First-principles data

Crystal & Symmetry & System & Functional & Remark & Result \\
\hline
W$_3$Si$_5$C$_8$ & Cm & Ga atom occupying a Si lattice site (site 5 of 5), 1 in every 10 substituted & r²SCAN & - & ΔE$_{sub}$ 1.26 eV \\
Ba2SrFe2SnO9 & P-3m1 & - & GGA-PBEsol & doubtful: the cell and its end members may not have kept one structure & Sr$_3$Fe$_2$SnO$_9$–Ba$_3$Fe$_2$SnO$_9$ mixing energy (P$\bar{3}$m1 endmembers as reference) 0.944 meV per atom \\
stannite Cu2CdSnSe4 & I-42m & C substituting for Se, 1 in 16 & r²SCAN & - & lattice parameter along the a axis 5.775 Å; unit-cell edge length c 11.39 Å; mean dopant–neighbour distance over the 4 closest atoms 2.041 Å; relative change in mean atomic volume -3.348 % \\
MnFe2Pd3Ni3 & R32 & - & AM05 & doubtful: it includes the strain energy of another functional's geometry & ΔH$_f$ 0.04 eV/atom \\
strontium rhodium germanide SrRhGe$_3$ & I4mm & neutral Ge vacancy defect (4-fold site), pure-element reservoirs, 25-atom supercell & LDA & doubtful: it includes the strain energy of another functional's geometry & formation energy 2.10 eV \\
Ra$_2$Sn intermetallic & Fm$\bar{3}$m & (311)-oriented surface, 10.2-Å-thick slab & r2SCAN+SOC & - & E$_{vac}$ − E$_F$ 2.37 eV \\
SrCa$_2$Ni$_9$ intermetallic & R$\bar{3}$m & - & r²SCAN & - & density 6.606 g cm⁻³; average nearest-neighbor distance ⟨d$_{NN}$⟩ 2.541 Å; lattice parameter along the a axis 5.021 Å; unit-cell edge length c 24.04 Å; avg. distance from Ca to its 16 NNs 3.014 Å; avg. distance from Sr to its 16 NNs 3.075 Å \\
tantalum vanadium silicide Ta$_5$V$_5$Si$_6$ & Amm2 & - & r²SCAN & - & electronic density of states near the Fermi level (within about 0.4 eV) 0.635 states/eV per atom \\
ordered PbSe$_{0.375}$S$_{0.625}$ & P2/m & - & GGA-PBEsol & - & ΔH$_f$ -0.54 eV/atom \\
vanadium nitride V$_3$N$_2$ & R$\bar{3}$c & - & r²SCAN & - & lattice parameter along the a axis 4.859 Å; unit-cell edge length c 14.26 Å \\
SrCuMnSe3 & Cmcm & (110) surface, 3.7 Å film & HSE & - & theoretical bandgap 0.52 eV \\
NaCl & Immm & Se substituting for Cl, under +0.75% of biaxial strain in the (110) plane, 1 in 16 & GGA-PBEsol & - & total spin moment m$_s$ of the cell 0.998 μB; maximum atom-resolved spin moment 0.481 μB \\
Fe$_2$PtAl$_3$ intermetallic & P4/mmm & - & r²SCAN & - & net magnetization 0.04 Bohr magnetons per atom \\
spinel manganese(IV) oxide & - & neutral interstitial F atom, periodic cell with 24 atoms & PBEsol+DMFT & not the ground state & largest local d moment surviving at long times in the paramagnet 2.953 μB; largest instantaneous d-shell magnetic moment 3.152 μB \\
cobalt nickel arsenide CoNiAs & P$\bar{6}$2m & neutral interstitial H atom, pure-element reservoirs, 27-atom supercell & SevenNet-0 (machine-learned potential) & doubtful: it relaxed to a cell whose proportions differ from the given one's by over 8% & formation energy 0.37 eV \\
Mg5Sc3 & Cmmm & neutral Sc vacancy (8-fold site), 32-atom cell, Mg-rich & HSE & doubtful: it includes the strain energy of another functional's geometry & formation energy 1.01 eV \\
gold (Au) & I4/mmm & Ga on a lattice site, 1 in every 36 substituted & PBEsol+D3(BJ) & - & electronic density of states near the Fermi level (within about 0.4 eV) 0.271 states/eV per atom \\
MgBeC$_2$N$_4$ & C222 & - & HSE & - & theoretical bandgap 5.01 eV \\
TiVGe & P4/nmm & (001) surface, 7.0 Å film & GGA-PBEsol & - & net magnetization 0.38 Bohr magnetons per atom \\
PtAu7 & Fm-3m & neutral Pt vacancy, 32-atom cell & GAM & - & electronic density of states near the Fermi level (within about 0.4 eV) 0.285 states/eV per atom \\
NaCl-type gallium mononitride & - & Hf atom occupying a Ga lattice site, 1 in every 27 substituted & TM & doubtful: it includes the strain energy of another functional's geometry & ΔE$_{sub}$ -2.91 eV \\
Sc2PtRh7In6 & Pm & - & HSE & doubtful: the cells may differ in a second way, such as a distortion that only some of them made, so their differences needn't come from the stated change & electronic density of states near the Fermi level (within about 0.4 eV) 0.246 states/eV per atom \\
Ti6FeIn2 & P-62m & neutral Fe-on-In antisite, 27-atom cell, from the pure elements & GGA-PBEsol & - & formation energy 0.75 eV \\
Ba$_2$Ag$_4$Ga$_3$Al intermetallic & C222 & neutral Al on the Ag site (site 1 of 3), pure-element reservoirs, 30-atom supercell & GGA-PBEsol & - & formation energy -0.44 eV \\